[Mo(NH3)(H2O)5]³⁺(aq) (octahedrally coordinated, quartet spin state) was studied in B3LYP-D4/C-PCM with no outer waters, where its Mo–N(NH3) distance equals 2.180 angstrom, its shortest molybdenum–water bond length equals 2.139 angstrom and its longest Mo–O(H2O) bond equals 2.166 angstrom.